The (11-20) facet of InGaZnO4 (space group No. 160) (8.2 Å film) was studied in LDA, where its valence band maximum below the vacuum level equals 6.32 eV.